PBEsol ΔSCF on r2SCAN+rVV10 geometries run on clean RuAl(110) surface, surface Al atom (bonded to 6 Ru and 3 Al, and to Cl of the adsorbate; level with the adsorbate-free surface's top heavy atom) beside reacted HfCl4 (split into Cl3Hf (on Al and Ru) and Cl (on Al and Ru)), coverage = 1.00/nm2 (remark: its lab check passed, but had no case like this; other products may be lower) finished: ΔE_B(Al 2p3/2) relative to the substrate line = 0.78 eV
r2SCAN ΔSCF on r2SCAN+rVV10 geometries run on pristine (0001) facet of α-phase Al2O3, surface Al atom (bonded to 3 O, and to N of the adsorbate; 0.3 Å above the adsorbate-free surface's top heavy atom) beside intact adsorbed SiH2(NEt2)2, coverage = 0.73/nm2 (remark: its lab check passed, but had no case like this; partly dissociated, with a bond stretched by over 18%) finished: ΔE_B(Al 2p3/2) relative to the substrate line = -0.88 eV, initial-state contribution to the substrate-referenced aluminum 2p3/2 binding-energy shift = -1.08 eV, relaxation contribution to the Al 2p3/2 chemical shift with respect to the substrate peak = 0.20 eV